Simulation summary

Compound  System  Theory  Remark  Stable charge across the gap of amorphous InGaZnO4 [e]
Sn_Ga near the interface of an a-SiO2 layer on a-InGaZnO4 (model #2)  3.9 Å from interface 1 on the amorphous InGaZnO4 side  HSE06 hybrid DFT  one site in one model; shallow levels aren't counted  1